Simulation summary

When KBiHf$_2$O$_6$ (space group #38) is calculated with PET-OMat-S (machine-learned potential), the lowest Γ-point phonon frequency excluding acoustic modes (imaginary reported as negative) is 44.78 cm⁻¹.

We ran MACE-MPA-0 (machine-learned potential) on PdAgSn (space group P4/nmm) and found that its lowest Γ-point phonon frequency excluding acoustic modes (imaginary reported as negative) is 46.94 cm⁻¹.

We ran DFT-PBEsol on Ni$_4$Ag$_5$ (space group #139) and found that its lowest Γ-point phonon frequency excluding acoustic modes (imaginary reported as negative) is 68.35 cm⁻¹.

When Rb2CaMgAs2 (space group P-4m2) is calculated with DFT-PBEsol, the lowest Γ-point phonon frequency excluding acoustic modes (imaginary reported as negative) is 62.86 cm⁻¹.

We ran DFT (LDA) on beta-InSe (space group P63/mmc) (at 0.5 GPa) and found that its lowest Γ-point phonon frequency excluding acoustic modes (imaginary reported as negative) is 21.75 cm⁻¹.

We ran r²SCAN+D3(BJ) on C$_{34}$H$_{20}$F$_4$O$_2$ (space group #2) (at 6 GPa) and found that its lowest Γ-point phonon frequency excluding acoustic modes (imaginary reported as negative) is 75.95 cm⁻¹.

When Sr$_2$ErPt$_4$Al$_3$ (space group #115) is calculated with PET-OMat-S (machine-learned potential), the lowest Γ-point phonon frequency excluding acoustic modes (imaginary reported as negative) is 40.95 cm⁻¹.

When MgHg$_3$S$_2$TeSe (space group #6) is calculated with PET-OMat-S (machine-learned potential), the lowest Γ-point phonon frequency excluding acoustic modes (imaginary reported as negative) is 16.41 cm⁻¹.

We ran PET-OMat-S (machine-learned potential) on TaCu2Al (space group P4/mmm) and found that its lowest Γ-point phonon frequency excluding acoustic modes (imaginary reported as negative) is 132.2 cm⁻¹.

When Ta$_3$Cr$_4$ (space group #139) is calculated with DFT-r2SCAN, the lowest Γ-point phonon frequency excluding acoustic modes (imaginary reported as negative) is 57.95 cm⁻¹.

When alpha-NbO2 (space group I41/a) (-0.5% biaxial strain in the (001) plane) is calculated with MACE-MPA-0 (machine-learned potential), the lowest Γ-point phonon frequency excluding acoustic modes (imaginary reported as negative) is 68.10 cm⁻¹.

We ran PET-OMat-S (machine-learned potential) on RuCoCuAl (space group P4mm) and found that its lowest Γ-point phonon frequency excluding acoustic modes (imaginary reported as negative) is 168.6 cm⁻¹.

We ran MACE-MPA-0 (machine-learned potential) on Sr$_3$Sc$_2$O$_6$ (space group #139) and found that its lowest Γ-point phonon frequency excluding acoustic modes (imaginary reported as negative) is 54.38 cm⁻¹.

When CdN$_4$H$_8$Cl$_2$ (space group #12) is calculated with PET-OMat-S+D3(BJ) (machine-learned potential), the lowest Γ-point phonon frequency excluding acoustic modes (imaginary reported as negative) is 66.79 cm⁻¹.

When Au$_6$Sn$_5$ (space group #12) is calculated with MACE-MPA-0 (machine-learned potential), the lowest Γ-point phonon frequency excluding acoustic modes (imaginary reported as negative) is -33.81 cm⁻¹.

When HfZrSi$_2$ (space group #123) is calculated with DFT-PBEsol, the lowest Γ-point phonon frequency excluding acoustic modes (imaginary reported as negative) is 93.36 cm⁻¹.

When MnNi$_5$ (space group #189) is calculated with PET-OMat-S (machine-learned potential), the lowest Γ-point phonon frequency excluding acoustic modes (imaginary reported as negative) is 141.2 cm⁻¹.

When AlGa$_2$N$_2$P (space group #44) is calculated with SevenNet-l3i5 (machine-learned potential), the lowest Γ-point phonon frequency excluding acoustic modes (imaginary reported as negative) is 133.0 cm⁻¹.

We ran DFT-PBEsol on Ag2CoAl3 (space group P4/mmm) and found that its lowest Γ-point phonon frequency excluding acoustic modes (imaginary reported as negative) is 67.53 cm⁻¹.

We ran HISS on Hf$_2$FeCu (space group #123) and found that its lowest Γ-point phonon frequency excluding acoustic modes (imaginary reported as negative) is 96.94 cm⁻¹.

When Fr$_2$ZrH$_6$ (space group #164) is calculated with DFT-PBEsol, the lowest Γ-point phonon frequency excluding acoustic modes (imaginary reported as negative) is -730.0 cm⁻¹.

We ran PET-OMAD-S (machine-learned potential) on Al$_3$SbAs$_2$ (space group #164) and found that its lowest Γ-point phonon frequency excluding acoustic modes (imaginary reported as negative) is 64.56 cm⁻¹.

When Lu$_2$Zn$_3$Si (space group #69) is calculated with PET-OMAD-S (machine-learned potential), the lowest Γ-point phonon frequency excluding acoustic modes (imaginary reported as negative) is -52.87 cm⁻¹.

When Y$_2$PN$_2$ (space group #139) is calculated with DFT-PBEsol, the lowest Γ-point phonon frequency excluding acoustic modes (imaginary reported as negative) is 105.3 cm⁻¹.

When CaZnTeSO$_8$ (space group #156) is calculated with PET-OMat-S (machine-learned potential), the lowest Γ-point phonon frequency excluding acoustic modes (imaginary reported as negative) is -151.7 cm⁻¹.

We ran PET-OMat-S (machine-learned potential) on WRuCoAl9 (space group R3) and found that its lowest Γ-point phonon frequency excluding acoustic modes (imaginary reported as negative) is 90.49 cm⁻¹.

When Nb$_7$Mo (space group #123) is calculated with GFN1-xTB (tight binding), the lowest Γ-point phonon frequency excluding acoustic modes (imaginary reported as negative) is 56.78 cm⁻¹.

When Zr$_8$NiPdGa$_2$ (space group #89) is calculated with DFT-PBEsol, the lowest Γ-point phonon frequency excluding acoustic modes (imaginary reported as negative) is 86.29 cm⁻¹.

When MnPd2Ga (space group I4/mmm) is calculated with DFT-PBEsol, the lowest Γ-point phonon frequency excluding acoustic modes (imaginary reported as negative) is 105.1 cm⁻¹.

When BaSrTl$_2$I$_6$ (space group #146) is calculated with DFT-PBEsol, the lowest Γ-point phonon frequency excluding acoustic modes (imaginary reported as negative) is 19.91 cm⁻¹, the strong-absorption onset (α = 10 μm⁻¹) is 3.620 eV, the power reflection coefficient at 589 nm is 15.49 %, the n at 589 nm is 2.298, the extinction coefficient k at 589 nm is 0.000 and the n at 193 nm is 1.382.

When MnFeIn (space group #62) is calculated with DFT-PBEsol, the lowest Γ-point phonon frequency excluding acoustic modes (imaginary reported as negative) is 53.76 cm⁻¹.

We ran SevenNet-0+D3(BJ) (machine-learned potential) on In$_6$Te$_2$Se$_3$S (space group #156) and found that its lowest Γ-point phonon frequency excluding acoustic modes (imaginary reported as negative) is -31.18 cm⁻¹.